gas-phase formation of AlH(CH3)2 and SiH3SiH2Cl from Al(CH3)2Cl and Si2H6 via ligand exchange; ωB97X-D3(BJ); ΔrS(298 K, 1 bar): 15.5 J/(mol K); ΔZPE of reaction: -2.6 kJ mol⁻¹
magnesium- and hafnium-codoped wurtzite AlN, with 8.33% and 8.33% of cation sites occupied, respectively, (0001) film at -2% biaxial strain, one quasi-random Al40Mg4Hf4N48 cell; PBEsol (remark: not checked against measurements); a-axis length: 3.116 Å; cell parameter c: 5.081 Å
the reaction Nb(CO)4* → Nb(CO)3* + CO* on Si-terminated NbSi2(10-12); optB88-vdW//rev-vdW-DF2 (remark: the same calculation in rev-vdW-DF2 missed its lab check; the surface itself rearranges); activation energy from the adsorbed reactant: 0.63 eV
the product complex of the gas-phase reaction MoOF4 + SiH(OSiH3)3 → MoH(O)F3 + SiF(OSiH3)3, singlet; second reactant: a molecular model of a hydride; surface modeled: silica; ωB97X-D3(BJ); r(Mo–F) of the scissile bond: 2.53 Å; bond order (Mayer) of the Mo–F bond broken on going from reactants to products: 0.14; r(Si–H) of the scissile bond: 3.57 Å; bond order (Mayer) of the Si–H bond broken on going from reactants to products: 0.00; Mo-H bond distance (bond that forms during the reaction): 1.69 Å; MBO(Mo–H) for the bond formed during the reaction: 0.92
SiH3OCH(CH2N(CH3)2)(CH3)* → dmap* + SiH3* on Ni-terminated δ-Ni2Si(100) (b < a < c), dmap: 1-dimethylamino-2-propoxide; RPBE//rev-vdW-DF2 (remark: not checked against measurements); reaction energy at infinite separation of the adsorbed species: 0.16 eV
the Σ55 (9-52)[11-2] symmetric tilt grain boundary in bcc Ta; r2SCAN (remark: may depend on the cell's size); largest interstitial void radius, measured to the nearest nucleus: 2.13 Å
gas-phase EI fragmentation pathway W(CF3)F5 + e⁻ → W(CF3)F4 + F⁺ + 2e⁻; PBE0-D3(BJ)//ωB97X-D3(BJ) (remark: not checked against measurements); thermodynamic threshold energy at 0 K: 21.76 eV
C (Fd-3m), interstitial C, charge -1, spin 1/2, about C2v symmetry, nucleus: C with 3 C at 1.30 to 1.40 Å, part of the defect, 1.3 Å from the atom with the most spin; r2SCAN on HSE06 geometries; atomic spin population (Voronoi partitioning): -0.001 electrons